Simulation summary

We ran PBEsol on a neutral Pd-on-Cr antisite in CrPd9Cu2 (space group P4/mmm) (48-atom cell) (remark: not the ground state) and found that its density of states within about 0.4 eV of the Fermi level is 1.152 states/eV per atom, its spin polarisation near the Fermi level is 17.14 % and its largest spin moment on one atom is 2.781 μB.
We ran MS-PBEl on the (11-20) surface of B5PAs3Sb (space group R3m) (6.8 Å film) (remark: doubtful: it includes the strain energy of another functional's geometry) and found that its surface energy is 1.26 J/m².